K₂Na₃AuO₄ in C2/m, neutral vacancy on the Na sublattice (V_{Na}) (site 1 of 2), 30-atom cell, from the pure elements | r²SCAN+D3(BJ)-ATM | defect formation energy: 3.43 eV
BaSrSnTe₃ in C2 | DFT (PBEsol) | mean electron mass: 0.21 m_e
SnGe₃Si₁₀ in R3m, Sb on the Ge site (Sb_{Ge}) (site 2 of 3), 1 in 9 | SOGGA (remark: doubtful: it includes the strain energy of another functional's geometry) | substitution energy: 1.03 eV
TiNbPdZn in P4mm, (110)-oriented surface, 4.0 Å film | MVS | work function: 3.95 eV
Cu₄Hg₂Si₂Te₅S₃ in P1 | r2SCAN meta-GGA | mean electron mass: 0.16 m_e
FeB-type ZrGe | DFT (PBEsol) | energy of formation: -0.91 eV/atom
WRuB₄ in P6̄m2 | TM | density of states within about 0.2 eV of the Fermi level: 0.325 states/eV per atom
B2 LaTl, neutral interstitial B atom (Bᵢ), 32-atom cell | r2SCAN meta-GGA | density of states within about 0.4 eV of the Fermi level: 0.764 states/eV per atom
NbOI₃ in C2, Br on the I site (Br_{I}) (site 3 of 3), 5.56% Br | rVV10 | calculated widest gap near the Fermi level: 0.680 eV | calculated gap between filled and empty levels: 0.680 eV
Co₂PtNi₄ in Imm2 | DFT (PBEsol) | bulk modulus: 238 GPa
FeSi in Pm-3m, Sb substituting for Si, 1 in 16 | r2SCAN meta-GGA | lattice constant a: 2.756 Å | mean distance from the doped site to its 8 nearest neighbours: 2.449 Å | change in volume per atom: 3.208 %
Y3Cu2In3 in P-62m, (10-10) surface, 12.9 Å film | HSE06 hybrid DFT | density of states within about 0.2 eV of the Fermi level: 0.671 states/eV per atom